First-principles data

TiMo4Ge3 [I4/mmm]; PBEsol; near-Fermi-level density of states (DOS, window half-width ≈ 0.2 eV): 0.900 states/eV per atom
Ta2W3Ni [C2], at a pressure of 8 GPa; r2SCAN; near-Fermi-level density of states (DOS, window half-width ≈ 0.2 eV): 0.859 states/eV per atom
Mg2CoSn [P63/mmc], +0.5% biaxial strain in the (0001) plane; HSE06; near-Fermi-level density of states (DOS, window half-width ≈ 0.2 eV): 0.345 states/eV per atom
CuBeSe2 [I-42d]; PBEsol; near-Fermi-level density of states (DOS, window half-width ≈ 0.2 eV): 0.661 states/eV per atom
TaIr3Al2 [P4/mmm], at a pressure of 5 GPa; optB86b-vdW; near-Fermi-level density of states (DOS, window half-width ≈ 0.2 eV): 0.263 states/eV per atom
W3Pt [Pm-3n], cell parameters taken from Cr3Pt; LDA; near-Fermi-level density of states (DOS, window half-width ≈ 0.2 eV): 0.632 states/eV per atom
MoSe2 [P21/m], (001) biaxial strain, ε∥ = -3.6%, ε⊥ = 0; rev-vdW-DF2; near-Fermi-level density of states (DOS, window half-width ≈ 0.2 eV): 0.317 states/eV per atom; E_strained − E_unstrained: 39.51 meV/atom; average of the two in-plane principal stresses (tension taken as positive): -8.450 GPa
Fe2O [P-3m1]; mBEEF; near-Fermi-level density of states (DOS, window half-width ≈ 0.2 eV): 0.677 states/eV per atom; average vF: 2.558 10⁵ m/s; spin polarisation in the vicinity of the Fermi level: -82.33 %; maximum spin magnetic moment on a single atom: 3.285 μ_B
Mn2AlIn [P4/mmm]; r2SCAN; near-Fermi-level density of states (DOS, window half-width ≈ 0.2 eV): 0.564 states/eV per atom; average vF: 4.544 10⁵ m/s; spin polarisation in the vicinity of the Fermi level: -45.20 %; maximum spin magnetic moment on a single atom: 3.228 μ_B
PtAu4Ag4 [I4/mmm]; LDA (VWN); near-Fermi-level density of states (DOS, window half-width ≈ 0.2 eV): 0.290 states/eV per atom
AlAuB4 [P6/mmm], at a pressure of 12 GPa; PBEsol; near-Fermi-level density of states (DOS, window half-width ≈ 0.2 eV): 0.124 states/eV per atom
HfTiP [P-62m]; r2SCAN; near-Fermi-level density of states (DOS, window half-width ≈ 0.2 eV): 0.842 states/eV per atom
YbAg2 [Fd-3m]; r2SCAN (remark: doubtful: two programs disagree under PBEsol); near-Fermi-level density of states (DOS, window half-width ≈ 0.2 eV): 0.620 states/eV per atom
YPdGeSi [Cmcm]; PBEsol; near-Fermi-level density of states (DOS, window half-width ≈ 0.2 eV): 0.314 states/eV per atom
Lu2RuIr [Fm-3m]; r2SCAN; near-Fermi-level density of states (DOS, window half-width ≈ 0.2 eV): 0.405 states/eV per atom; average vF: 8.566 10⁵ m/s; ν (Hill average): 0.293; vL (polycrystal): 4.100 km/s; isotropic aggregate VS: 2.219 km/s; Debye characteristic temperature from elastic data: 279.7 K
RuSi [P63/mmc]; r2SCAN; near-Fermi-level density of states (DOS, window half-width ≈ 0.2 eV): 0.486 states/eV per atom; ΔE (vs. P4/nmm phase): 77.50 meV/atom
IrCoPb2 [P4/mmm]; r2SCAN+SOC; near-Fermi-level density of states (DOS, window half-width ≈ 0.2 eV): 0.590 states/eV per atom; maximum spin magnetic moment on a single atom: 1.718 μ_B; magnitude of the largest atomic orbital magnetic moment: 0.114 μ_B
Cd2Sn2SeS3 [I4/mmm]; WC; near-Fermi-level density of states (DOS, window half-width ≈ 0.2 eV): 0.182 states/eV per atom
SrAlBi2 [P4/mmm]; r2SCAN; near-Fermi-level density of states (DOS, window half-width ≈ 0.2 eV): 0.394 states/eV per atom; average vF: 8.756 10⁵ m/s
Zr4TiN5 [C2/m], cell parameters taken from Zr4TiO5; PBEsol; near-Fermi-level density of states (DOS, window half-width ≈ 0.2 eV): 0.372 states/eV per atom
EuMg2Ge2 [I4/mmm]; LDA+U+SOC; near-Fermi-level density of states (DOS, window half-width ≈ 0.2 eV): 0.413 states/eV per atom; maximum spin magnetic moment on a single atom: 6.717 μ_B; magnitude of the largest atomic orbital magnetic moment: 0.025 μ_B
Cu5SnSi [P4/mmm], uniaxially strained by -3% along [110], zero transverse strain; PBEsol; near-Fermi-level density of states (DOS, window half-width ≈ 0.2 eV): 0.275 states/eV per atom; E_strained − E_unstrained: 7.647 meV/atom; uniaxial normal stress (compression negative): -5.893 GPa
Ti3Mo4 [I4/mmm]; r2SCAN; near-Fermi-level density of states (DOS, window half-width ≈ 0.2 eV): 1.346 states/eV per atom
Ba2HfNbO6 [Fm-3m], ε_biax = +3% in the (111) plane; HSE06; near-Fermi-level density of states (DOS, window half-width ≈ 0.2 eV): 0.199 states/eV per atom